Computed values

formula & space group & method & remark & maximum local magnetic moment [Bohr magnetons] & saturation magnetisation μ_0M_s [T] & absolute value of the spin polarization at E_F [%] & lowest energy among non-FM spin configurations, referenced to FM [meV per magnetic atom] \\
\hline
CrPr2N3 & Immm & r2SCAN+rVV10 & 4f moments left out & 2.05 & 0.00 & 0.00 & -174 \\